WC predicts that a (0 1 0)-oriented surface of W4Ni3 (space group Cm, #8) (slab thickness = 6.6 Å) (remark: doubtful: the cell's symmetry or starting geometry may have kept it from a lower structure) has a DOS within ~0.2 eV of EF of 1.170 states/eV per atom.

hybrid DFT (HSE06) predicts that YAgAl (space group P31m, #157) has a DOS within ~0.4 eV of EF of 0.454 states/eV per atom.

optB88-vdW gives Pd3NiSiGe3 (space group Pm) a calculated VBM–CBM gap of 0.00 eV.

hybrid DFT (HSE06) gives a (1 1 0)-oriented surface of ordered W0.5Mo0.5Ge2 (space group P4/mmm, #123) (slab thickness = 4.7 Å) (remark: doubtful: it includes the strain energy of another functional's geometry) an E_surf of 1.86 J m-2.